Rh$_2$La$_2$SiGeN$_2$ (Imma), pressure: 2.5 GPa / DFT-r2SCAN / lattice constant a 5.628 Å / lattice constant b 5.641 Å / lattice constant c 16.73 Å / density 7.657 g/cm³ / mean distance to the nearest neighbour 2.095 Å / shortest distance from Si to its first shell of neighbours 1.761 Å
LaGeBi$_2$ (P4/mmm) / DFT (LDA) / bulk modulus 67 GPa
Cu$_5$PtNi$_2$ intermetallic (I4/mmm) / WC / density of states within about 0.2 eV of the Fermi level 0.831 states/eV per atom
Zn$_7$Al$_3$ intermetallic (C2/m) / DFT-PBEsol / formation energy 0.0 eV per atom
IrPt$_5$ intermetallic (C2/m), pressure: 16 GPa / HSE12 / density of states within about 0.2 eV of the Fermi level 0.816 states/eV per atom
Ga$_3$BN$_2$P$_2$ (P3m1), pressure: 6 GPa / DFT-PBEsol / volume 13 Å³ per atom
C$_6$H$_4$Br$_2$O$_2$Te (Pc) / HSE06+D3 / theoretical smallest direct gap 3.196 eV
GeC (P-6m2) / DFT-PBEsol / density of states within about 0.2 eV of the Fermi level 0.373 states/eV per atom / mean Fermi velocity 9.958 10⁵ m/s / energy relative to the R3m structure 1151 meV/atom
CH$_7$N$_7$O$_4$ (Pc), biaxially strained by +1.5% in the (001) plane / HSE06+BSE / binding energy of the lowest direct exciton 3.256 eV
Cu$_3$In$_4$Sn intermetallic (P4mm) / optB88-vdW / volume 21 Å³ per atom
RhTeCl (C2/m) / HSE06+D3 (remark: doubtful) / mean electron effective mass 0.45 electron masses
hafnium ditelluride (P6$_3$mc), biaxially strained by +1.6% in the (0001) plane / r2SCAN+D3(BJ) / strain normal to the (0001) plane -0.842 %
tin platinum sulfide SnPtS$_4$ (P3m1), biaxially strained by -3% in the (0001) plane / rev-vdW-DF2 / mean electron effective mass 0.53 electron masses
CClN (I4mm), at 3 GPa / RS-DDH / theoretical band gap 8.2 eV
sodium lutetium scandium telluride Na$_2$LuScTe$_4$ (P2/m) / DFT-PBEsol / transverse speed of sound in a polycrystal 1.929 km/s / elastic Debye temperature 207.6 K
Au3CoIn2 (P3m1) / DFT-HSE06 (remark: doubtful: it includes the strain energy of another functional's geometry) / formation energy 0.0 eV per atom
AgPdSrAsSb (P4/nmm), with the lattice vectors of SrPdCuAsSb / vdW-DF / density of states within about 0.2 eV of the Fermi level 0.359 states/eV per atom
IrRh$_6$Zn intermetallic (P4/mmm) / r2SCAN+SOC / volume 14 Å³ per atom
Cd4Zn4Se7Te (Pmm2), +1.5% shear strain between [001] and [100] / evGW@r2SCAN / theoretical smallest direct gap 1.656 eV
ordered Sr$_{0.5}$Ca$_{0.5}$O (R$\bar{3}$m), biaxially strained by -1% in the (0001) plane / DFT-r2SCAN / hole mass (harmonic mean over directions) 0.876 m_e / energy relative to the unstrained cell 2.274 meV/atom / mean in-plane stress, positive in tension -2.176 GPa
Fe$_4$CoSn$_4$ intermetallic (I4/m) / MACE-MPA-0 (machine-learned potential) / shear modulus (Hill average) 16.43 GPa / Young's modulus (Hill average) 44.94 GPa / elastic constant C11 73.37 GPa / elastic constant C12 53.70 GPa / elastic constant C13 49.27 GPa / elastic constant C33 62.03 GPa
lithium silver thallium selenide LiAg$_2$TlSe$_2$ (P$\bar{3}$m1) / PET-OMat-S (machine-learned potential) (remark: doubtful: the cell is unstable against strain in DFT) / elastic constant C11 48.99 GPa / elastic constant C12 51.17 GPa / elastic constant C13 20.42 GPa / elastic constant C33 40.47 GPa / elastic constant C44 0.93 GPa
potassium uranate (I4/mmm) / DFT-PBEsol (remark: doubtful) / hole mass (harmonic mean over directions) 4.131 m_e
nickel aluminum selenide Ni$_6$AlSe$_2$ (I4mm) / DFT-PBEsol (remark: doubtful: the average over energy may be far from the value at the Fermi level itself, and can even change the other way) / density of states within about 0.2 eV of the Fermi level 0.651 states/eV per atom
KSbI$_4$ (C2/m) / TM / theoretical band gap 1.6 eV
hafnium tungsten oxide HfWO$_5$ (Pm), biaxially strained by -1% in the (001) plane / DFT-r2SCAN / longest distance from Hf to its first shell of neighbours 2.209 Å / strain normal to the (001) plane 0.641 %
Mn$_2$BaNP (Cmcm) / DFT-PBEsol (remark: not the ground state; doubtful) / lattice constant c 6.726 Å
strontium hafnate (Cmcm) / DFT-PBEsol / mean electron effective mass 0.55 electron masses
strontium aluminum oxide Sr$_2$Al$_2$O$_5$ (Immm) / evGW0@r2SCAN / theoretical smallest direct gap 4.908 eV
potassium copper phosphide K$_5$CuP$_2$ (R$\bar{3}$m) / DFT-PBEsol / mean electron effective mass 0.25 electron masses
CaBaAsH (P6$_3$mc) / DFT-HSE06 / theoretical band gap 2.4 eV
magnesium silver tin sulfide MgAg$_2$SnS$_4$ (P$\bar{4}$2m) / r2SCANh / theoretical smallest direct gap 1.615 eV